chromium–barium neutral-atom pair in isolation, lowest state found, referenced to the free atoms; scalar-relativistic MP2 (remark: not checked against measurements); interaction energy ΔE_int at 0.9 Å: 253.9 eV; interaction energy ΔE_int at 1 Å: 158.5 eV; interaction energy ΔE_int at 1.1 Å: 102.3 eV; interaction energy ΔE_int at 1.2 Å: 67.56 eV; interaction energy ΔE_int at 1.3 Å: 43.36 eV; interaction energy ΔE_int at 1.4 Å: 27.70 eV
sinoite (disilicon dinitride oxide), O-vacancy pair (O_N–Va_Si), charge 0, spin 1/2, about C1 symmetry, nucleus: O with 2 Si at 1.63 Å, part of the defect, 3.92 Å from the atom with the most spin; HSE; ¹⁷O isotropic hyperfine coupling constant: -0.10 MHz; electron–nuclear dipolar coupling constant T for ¹⁷O (A∥ = A_iso + 2T): -0.14 MHz; ¹⁷O C_Q: -4.90 MHz; η: 0.45; N↑ − N↓ in the atom's Voronoi cell: 0.000 electrons
a shorted capacitor of wurtzite Al0.67Sc0.33N (0001) between Ti-ended TiC(111) electrodes, 8 cation planes thick, ordered alloy with zigzag chains of the rarer cation, rock-salt TiC strained to fit the film, abrupt single-domain model; spin-polarized r2SCAN+rVV10 on geometries relaxed without spin (remark: the same calculation in r2SCAN+rVV10 missed its lab check; the electrode is strained by up to 7.1%; a band edge is near the Fermi level in r2SCAN+rVV10, so carriers may spill into the film; includes any change in the interface's bonding); n-type Schottky barrier for P away from the electrode relative to P toward it: 0.39 eV
hexagonal tungsten monocarbide in P6̄m2, freestanding (0001) thin film (t = 0.43 nm), 3 atomic layers, W-terminated on both sides, T = 300 K, transport along [11̄00]; r²SCAN (remark: not checked against measurements); ballistic electrical conductance per unit width with a rigid -0.2 eV shift of the Fermi level: 2.77 G₀/nm; ballistic electrical conductance per unit width with a rigid -0.1 eV shift of the Fermi level: 2.73 G₀/nm; ballistic electrical conductance per unit width with a rigid +0.1 eV shift of the Fermi level: 2.87 G₀/nm; ballistic electrical conductance per unit width with a rigid +0.2 eV shift of the Fermi level: 4.51 G₀/nm